zinc(II) oxide, arsenic incorporated on the oxygen sublattice (As_{O}), most stable geometry for each charge state by DFT-HSE06 (remark: not checked against measurements) => relaxation volume (charge -1, Fermi level at the valence band top) 16.4 Å³, relaxation volume (charge -1, Fermi level at the conduction band bottom) 13.9 Å³, slope of the formation energy with tensile biaxial strain in the (001) plane (charge -1, Fermi level at the valence band top) -146 meV/%, slope of the formation energy with tensile strain under uniaxial stress along [100] (charge -1, Fermi level at the valence band top) -41 meV/%
molybdenum interstitial in amorphous La2O3, lowest-energy site per supercell, averaged over supercells by r2SCAN+rVV10 on r2SCAN geometries (remark: not checked against measurements; a learned potential made the glass; charge or spin leaves the guest in some cells) => transition level above valence band (+3/+1) 2.87 eV
product complex of the gas-phase protolysis Rh(acac)(cod) + HI → Rh(cod)I + Hacac, singlet; Hacac: acetylacetone (enol), acac: acetylacetonate, cod: 1,5-cyclooctadiene by PW6B95-D3(BJ)//ωB97X-D3(BJ) (remark: not checked against measurements) => enthalpy at 298 K relative to the separated reactants -72.8 kJ/mol
low-density amorphous InGaZnO4 (4.75 g/cm³), Ga atom (neighbours O at 1.81, 1.82, 1.85 and 1.91 Å; nearest metal Ga at 3.10 Å), quenched sample no. 6, free of defects by DFT-r2SCAN (remark: not checked against measurements; a learned potential made the glass) => initial-state Ga 1s binding-energy shift (relative to its element's mean in the defect-free film) -0.48 eV
gaseous SiBr2I2, name: dibromodiiodosilane by ωB97M-V//ωB97X-D3(BJ) => I 5p share of the extra electron's orbital in the relaxed anion 46 %, Si 3s share of the extra electron's orbital in the relaxed anion 28 %, Si 3p share of the extra electron's orbital in the relaxed anion 12 %, Br 4p share of the extra electron's orbital in the relaxed anion 9 %, root-mean-square radius of the extra electron's orbital in the relaxed anion 2.7 Å
bare (0001) face of ruthenium, RuO4 adsorbed on a full inhibitor layer of iodoethane (bound by EtI → C2H4* + I* + ½ H2; 2.5 per nm²), 1.57 nm² supercell by r2SCAN+rVV10 (remark: not checked against measurements; the inhibitors move aside, over an unknown barrier) => molecular adsorption energy (negative if bound) -3.36 eV
amorphous In-Ga-Zn-O (In:Ga:Zn = 3:1:1), In atom (bonded to 6 O; 3.81 Å from the defect) at interstitial H (charge +1; as a hydroxyl; nearest metals Zn at 2.4 Å, In at 2.6 Å, Ga at 2.7 Å, In at 3.1 Å and In at 3.1 Å) by LAK on r2SCAN geometries (remark: such values missed their lab check, which had only other elements; a learned potential made the glass) => quadrupole coupling C_Q of ¹¹⁵In 109 MHz
amorphous In-Ga-Zn-O (In:Ga:Zn = 2:3:1), O atom (bonded to 3 Ga at 1.80 to 1.90 Å), quenched sample no. 1, free of defects by DFT-r2SCAN (remark: such values missed their lab check; a learned potential made the glass) => quadrupole coupling C_Q of ¹⁷O 5.14 MHz, field-gradient asymmetry η 0.56
the gas-phase dissociative electron attachment e⁻ + BMeI2 → BMeI + I⁻ by PBE0-D3(BJ)//ωB97X-D3(BJ) (remark: not checked against measurements) => thermochemical threshold energy at 0 K 0.53 eV
SiHN(CH3)2* dissociation to N(CH3)2* + SiH* on NiSi2(111)-Si by harmonic transition-state theory on rev-vdW-DF2 (remark: this method missed its lab check on barriers) => log10 of the forward rate constant in s⁻¹ (200 °C) 9.1, log10 of the forward rate constant in s⁻¹ (300 °C) 9.8, log10 of the forward rate constant in s⁻¹ (400 °C) 10.4, log10 of the backward rate constant in s⁻¹ (300 °C, per site at unit coverages) 8.5
SiBr* → Br* + Si* on Mo(321) by harmonic transition-state theory on r2SCAN+rVV10//rev-vdW-DF2 (remark: the same calculation in rev-vdW-DF2 missed its lab check on barriers; the saddle is mainly another motion than the bond's breaking) => log10 of the forward rate constant in s⁻¹ (200 °C) 10.0, log10 of the forward rate constant in s⁻¹ (300 °C) 10.4, log10 of the forward rate constant in s⁻¹ (400 °C) 10.7, log10 of the backward rate constant in s⁻¹ (300 °C, per site at unit coverages) -10.1
α-cristobalite SiO2(101) with a surface fluorine density of 4.9 nm⁻², etch step (*O)SiF3 + HF(g) + H2O(g) → *OH + H2O(g) + SiF4(g) (HF breaking the last Si-O back bond, with H2O as the proton's relay; once the site has reacted with 2 HF), 1.63 nm² surface cell by r2SCAN+rVV10 (remark: the saddle covers only a later part of the step; so low a frequency is only rough) => lower bound on the transition state's imaginary frequency 33 cm-1
CHCHCHCHCH + O → CHCHCHCHC + OH reaction with all species adsorbed on Co(0001) by rev-vdW-DF2 (remark: this method missed its lab check) => activation barrier from the separately adsorbed reactants 1.11 eV
gaseous InI3 by PBE0-D3(BJ) => In-I distance (centre to ligand) 2.639 Å, intrinsic atomic orbital charge on the central In 0.48 e, Bader charge on the central In 1.14 e
bixbyite In2O3 (Ia-3), Si on In's site, S6-symmetric In site, charge +1, no free-carrier scattering, 1e20 defects/cm³, 300 K, relaxation-time approximation by HSE06 (partly with r2SCAN force constants) + T-matrix and Boltzmann transport (remark: the same calculation in r2SCAN missed its lab check on dopants that give free carriers; the defect's scattering is probably a little low) => phonon frequency (below which 50% of the heat is carried) 1.5 THz, phonon mean free path (below which 50% of the heat is carried) 120 nm
amorphous Ga-Zn oxide (Ga:Zn = 1:5), Zn atom (neighbours O at 1.90, 1.95 and 2.00 Å; nearest metal Zn at 2.85 Å; 2.21 Å from the defect) at an O vacancy (charge +1; the missing O was bonded to 2 Ga and 1 Zn; nearest metals Ga at 1.6 Å, Ga at 1.9 Å, Zn at 2.2 Å, Zn at 3.0 Å and Zn at 3.4 Å) by DFT-r2SCAN (remark: not checked against measurements; a learned potential made the glass; the structure isn't a minimum in HSE06; the isotropic part lacks core polarization; this form is never the stable one in HSE06) => isotropic ⁶⁷Zn hyperfine coupling -6.0 MHz, principal ⁶⁷Zn hyperfine value (smallest in size) -2.3 MHz, principal ⁶⁷Zn hyperfine value (middle in size) -7.6 MHz, principal ⁶⁷Zn hyperfine value (largest in size) -8.2 MHz